Simulation summary

We ran r²SCAN on PbGe₂O₆ [P-31m] and found that its average volume per atom is 10.8 A^3/atom.
When the β-W(100)/cubic Cs₂TeBr₆(100) interface is calculated with r²SCAN+rVV10 (remark: this method failed a lab check: work of separation), the work per unit area to separate the interface into two free surfaces is 0.542 J/m2.
When the cubic SrTe(100)/tetragonal Sr₄P₂O(001) interface is calculated with r²SCAN+rVV10, the work per unit area to separate the interface into two free surfaces is 0.987 J/m2, the d_min (film–substrate) is 3.13 Å and the interface dipole potential is 0.890 eV.
Experimentally, Al on Si has a Schottky barrier for electrons of 0.72 eV (300 K) and a Schottky barrier for holes of 0.58 eV (p-type). We ran r²SCAN with HSE06 band edges on the Al–Si(111) interface and found that its n-type Schottky barrier height is 0.519 eV and its p-type Schottky barrier height is 0.600 eV.
We ran r²SCAN+rVV10 on the monoclinic Y₂Si₂O₇(110)/rhombohedral RbHoS₂(0001) interface and found that its work per unit area to separate the interface into two free surfaces is 0.174 J/m2, its d_min (film–substrate) is 3.00 Å and its interface dipole potential is 0.430 eV.
We ran r²SCAN+rVV10 with HSE06 band edges on a Pt(100) contact to MoSSe monolayer (S side down) (remark: this method failed a lab check: a barrier's change between two contacts, against spectra) and found that its n-type Schottky barrier height is 0.790 eV and its p-type Schottky barrier height is 1.16 eV.
We ran r²SCAN+rVV10 with HSE06 band edges on monolayer HfSe2 on Sb(0001) (remark: this method failed a lab check: a barrier's change between two contacts, against spectra) and found that its n-type Schottky barrier height is 0.209 eV and its p-type Schottky barrier height is 0.927 eV.
In experiments on HfSi (Pnma), the formation enthalpy is -0.737 eV/atom (298 K, listed as formation energy). When hafnium monosilicide [Cmcm] is calculated with r²SCAN, the enthalpy of formation is -0.85 eV atom⁻¹.
When the L12 NbRh₃(100)/tetragonal BaMoO₄(001) interface is calculated with r²SCAN+rVV10 (remark: this method failed a lab check: work of separation), the work per unit area to separate the interface into two free surfaces is 1.82 J/m2.
When R-3m RbNdS2(10-14) on F-43m CdTe(110) is calculated with r²SCAN+rVV10 with HSE06 band edges (remark: 4f levels left out), the valence band lineup (RbNdS₂ measured from CdTe) is -0.983 eV and the conduction band lineup (RbNdS₂ measured from CdTe) is 0.802 eV.
We ran dielectric-dependent PBE0 on amorphous MgTiO3 on GaN (remark: a learned potential made the glass) and found that its calculated insulator band gap is 5.24 eV.
We ran r²SCAN+rVV10 with HSE06 band edges on Fm-3m CaS(100) on R-3m KHoS2(0001) (remark: 4f levels left out) and found that its valence band lineup (CaS measured from KHoS₂) is -2.74 eV and its conduction band lineup (CaS measured from KHoS₂) is -2.52 eV.
We ran r²SCAN+rVV10 with HSE06 band edges on Ia-3 La2O3(110) on P-62m CaP(10-10) and found that its valence band lineup (La₂O₃ measured from CaP) is -2.74 eV and its conduction band lineup (La₂O₃ measured from CaP) is 1.14 eV.
We ran r²SCAN+rVV10 on the orthorhombic YGe(001)/antifluorite K₂Te(110) interface (remark: this method failed a lab check: work of separation) and found that its work per unit area to separate the interface into two free surfaces is 0.634 J/m2.
When a RuO₂(110) contact to MoSSe monolayer (S side down) is calculated with r²SCAN+rVV10, the work of adhesion W_adh for rigid separation is 0.414 J/m2, the equilibrium interlayer distance d_eq is 2.34 Å, the WF of the contact is 5.46 eV and the sheet-induced vacuum level shift is -0.758 eV.
We ran a dielectric-dependent hybrid + spin-orbit coupling on the NaTa₀.₂₅Sb₀.₇₅O₃–PbTiO₃ heterointerface (substrate: CaTiO₃(001)) and found that its valence band lineup (NaTa₀.₂₅Sb₀.₇₅O₃ measured from PbTiO₃) is -2.30 eV, its calculated energy gap of NaTa₀.₂₅Sb₀.₇₅O₃ is 4.85 eV and its calculated energy gap of PbTiO₃ is 2.16 eV.